We ran MS1 on a neutral Ca vacancy in Ca3Y3AgS8 (R-3m) (30-atom cell) and found that its calculated electronic gap between occupied and empty levels is 0.311 eV.
We ran vdW-DF3-opt1 on Zn_Hg (next to 4 Te) in HgCd₂SeTe₂ (P3m1, #156) (25% Zn substitution) and found that its calculated electronic gap between occupied and empty levels is 0.000 eV.
When V_Al× in AlGa₂PSb₂ (I-4m2, #119) (30 atoms/cell) is calculated with GGA-PBEsol, the calculated electronic gap between occupied and empty levels is 0.000 eV.
We ran HISS on Fe_Ga (next to 1 In, 1 S and 2 Se) in a sheet of Ga₃InSe₃S (1 out of 12) and found that its calculated electronic gap between occupied and empty levels is 1.626 eV, its M_tot per cell is 3 μB and its largest local spin magnetic moment μ_spin is 3.437 μB.
When Ag₃LaSb₂ (P-3m1, #164) is calculated with MS0, the calculated electronic gap between occupied and empty levels is 0.000 eV.
We ran HSE06+D3(BJ) on Cl_Se (site 5 of 5) in ZrSSe (P3m1, #156) (1 out of 15) and found that its calculated electronic gap between occupied and empty levels is 0.000 eV.
We ran r²SCAN on Ag_Cu× in BiCu₂AgF₈ (I422, #97) (24 atoms/cell) (remark: doubtful) and found that its calculated electronic gap between occupied and empty levels is 0.381 eV.
When O_F (site 1 of 3) in PdCaF₅ (C2/c, #15) (10% O substitution) is calculated with HISS, the calculated electronic gap between occupied and empty levels is 3.035 eV, the M_tot per cell is 1 μB and the largest local spin magnetic moment μ_spin is 0.696 μB.
When stannite CdCu₂GeTe₄ is calculated with HSE, the calculated electronic gap between occupied and empty levels is 0.678 eV.
We ran PBEsol0 on Al substituting for Fe in FeSO4 (Pnma) (1 in 8) and found that its calculated electronic gap between occupied and empty levels is 0.480 eV, its M_tot per cell is 27 μB and its largest local spin magnetic moment μ_spin is 3.622 μB.
We ran r²SCAN on Cs substituting for Sr (6-fold site) in Sr2RuAgO6 (R3) (1 in 8) and found that its calculated electronic gap between occupied and empty levels is 0.000 eV.
We ran HISS on a neutral Cl interstitial in W6PCl17 (Imm2) (24-atom cell) and found that its calculated electronic gap between occupied and empty levels is 1.404 eV, its M_tot per cell is 1 μB and its largest local spin magnetic moment μ_spin is 0.944 μB.
We ran r2SCAN+D4 on a neutral In vacancy (next to 4 As) in In3Ga2As3Sb2 (I-4m2) (30-atom cell) and found that its calculated electronic gap between occupied and empty levels is 0.000 eV.
When Pd substituting for Ca in K2NiF4-type Ca2SiO4 (I4/mmm) (25% Pd) is calculated with r²SCAN, the calculated electronic gap between occupied and empty levels is 1.568 eV.
We ran LDA on Cd₅STe₄ (Cm, #8) and found that its calculated electronic gap between occupied and empty levels is 0.161 eV.
When Zn substituting for Al in Al2SiS (I-42d) (1 in 32) is calculated with HSE, the calculated electronic gap between occupied and empty levels is 0.753 eV, the M_tot per cell is 1 μB and the largest local spin magnetic moment μ_spin is 0.109 μB.